Simulation summary

Crystal & Symmetry & Case & Functional & Remark & Result & experiment \\
\hline
zinc-blende GaAs & F$\bar{4}$3m, No. 216 & - & DFT (r2SCAN) & - & hole effective mass (harmonic mean over directions) 0.116 m_e; melting temperature 1524 K & hole mass 0.5 m_e (averaged), melting point 1511 K (cubic) \\
rock-salt PbTe & Fm$\bar{3}$m, No. 225 & +1% strain applied along the [001] axis & PW91 & - & theoretical band-gap energy 0.79 eV & unstrained PbTe (Fm-3m): band gap 0.32 eV (298 K) \\
tin oxide (SnO) & - & sheet & DFT (r2SCAN) & doubtful: two programs disagree under PBEsol & b-axis length 4.212 Å & - \\
cadmium zinc bromide (Cd$_2$ZnBr$_6$) & P$\bar{3}$m1, No. 164 & - & DFT (LDA) & - & average electron effective mass 0.23 m_e & - \\
barium strontium tin oxide (Ba$_2$SrSn$_3$O$_9$) & Cmmm, No. 65 & at the lattice parameters of Ba$_2$SrTi$_3$O$_9$ & DFT (PBE) & - & theoretical E$_g$^dir 2.568 eV & - \\
niobium tungsten molybdenum selenide (NbW$_2$MoSe$_8$) & P$\bar{6}$m2, No. 187 & -3% biaxial strain parallel to (0001) & GFN1-xTB (tight binding) & - & N(E) within ~0.4 eV of E$_F$ 0.308 states/eV per atom; strain energy per atom 18.30 meV/atom; average in-plane stress (tensile positive) -5.434 GPa & - \\
As1 Ga1 In1 Sb1 & R3m, No. 160 & +2% [0001] uniaxial strain, lateral dimensions fixed & DFT (PBEsol) & - & mean nearest-neighbour distance 2.630 Å; smallest first-neighbour distance of indium 2.658 Å; d$_{max}$ from In to its first coordination shell 2.758 Å & - \\
ruthenium molybdenum silicide (Ru$_6$MoSi$_6$) & P6/mmm, No. 191 & - & DFT (PBEsol) & doubtful: the average over energy may be far from the value at the Fermi level itself, and can even change the other way & N(E) within ~0.4 eV of E$_F$ 0.668 states/eV per atom & - \\
HfCoPt6 & P4/mmm & - & DFT (PBEsol) & - & total magnetic moment per atom 0.00 μB/atom & - \\
calcium cobalt oxide (CaCo$_4$O$_8$) & R$\bar{3}$m, No. 166 & -1% strain applied along the [0001] axis & DFT (PBEsol) & doubtful: the average over energy may be far from the value at the Fermi level itself, and can even change the other way & spin polarization near E$_F$ -60.84 % & - \\
hafnium molybdenum oxide (HfMoO$_5$) & Pm, No. 6 & -3% strain applied along the [100] axis & GW (G0W0 from PBE) & - & theoretical band-gap energy 1.46 eV & - \\
C1 Mn1 P2 V3 & P$\bar{6}$2m, No. 189 & - & DFT (PBE) & - & cell length a 9.439 Å; cell length c 3.168 Å & - \\
copper tin antimonide (Cu$_{12}$Sn$_3$Sb) & Pmm2, No. 25 & +1.5% biaxial strain parallel to (001) & PET-OMat-S (machine-learned potential) & - & volume 14.7 Å³ per atom & - \\
smithsonite (ZnCO$_3$) & - & - & DFT (LDA) & - & average high-frequency dielectric constant 3.476; long-wavelength index of refraction (isotropic average) 1.864; optical birefringence (extraordinary minus ordinary) -0.248 & refractive index 1.7, size of the birefringence 0.23 (smithsonite, at 589 nm) \\
Ge1 Hf4 O16 Si2 Ti1 & P$\bar{4}$m2, No. 115 & - & PET-OMat-S (machine-learned potential) & - & elastic tensor component C$_{44}$ 73.05 GPa; Voigt-Reuss-Hill Poisson ratio ν$_{VRH}$ 0.320; longitudinal sound velocity v$_l$ (polycrystalline) 6.842 km/s; transverse elastic wave velocity in the polycrystal 3.519 km/s; Debye characteristic temperature from elastic data 519.3 K & - \\
VZrCN & P3m1 & - & RPBE & doubtful: it includes the strain energy of another functional's geometry & enthalpy of formation -0.47 eV per atom & - \\
niobium sulfide (NbS$_2$) & - & sheet & DFT (PBE) & - & N(E) within ~0.2 eV of E$_F$ 0.887 states/eV per atom & - \\
cadmium zinc sulfide (Cd$_2$ZnS$_3$) & P3m1, No. 156 & - & DFT (PBE) & - & elastic tensor component C$_{33}$ 105.4 GPa; elastic tensor component C$_{44}$ 17.97 GPa; Voigt-Reuss-Hill Poisson ratio ν$_{VRH}$ 0.340; longitudinal sound velocity v$_l$ (polycrystalline) 4.371 km/s; transverse elastic wave velocity in the polycrystal 2.152 km/s; Debye characteristic temperature from elastic data 249.7 K & - \\
cobalt nickel silicide (Co$_3$NiSi$_8$) & Pmmm, No. 47 & +3% [001] uniaxial strain, lateral dimensions fixed & GFN1-xTB (tight binding) & - & strain energy per atom 7.647 meV/atom; longitudinal stress in uniaxial tension (+) or compression (−) 5.513 GPa & - \\
platinum mercury selenide (PtHgSe$_2$) & C2/m, No. 12 & - & PET-MAD-S 1.6 (machine-learned potential) & doubtful: it relaxed to a cell whose proportions differ from the given one's by over 8% & volume 24.0 Å³ per atom & - \\
As1 C2 Cl1 V4 & P$\bar{6}$m2, No. 187 & at the lattice parameters of Co$_4$C$_2$AsCl & LAK & - & theoretical band-gap energy 0.00 eV & - \\
titanium molybdenum selenide (TiMoSe$_4$) & P$\bar{6}$m2, No. 187 & +1.5% strain applied along the [0001] axis & PBE+D3(BJ) & - & mean strain normal to the load axis -0.095 % & - \\
ordered AlP$_{0.5}$Sb$_{0.5}$ & R3m, No. 160 & - & hybrid DFT (HSE06) & - & theoretical band-gap energy 1.05 eV & - \\
Pd3AuSn2 & P-3m1 & +2% uniaxial strain along [1-100] & PW91 & - & N(E) within ~0.2 eV of E$_F$ 0.331 states/eV per atom; strain energy per atom 1.316 meV/atom; longitudinal stress in uniaxial tension (+) or compression (−) 1.052 GPa & - \\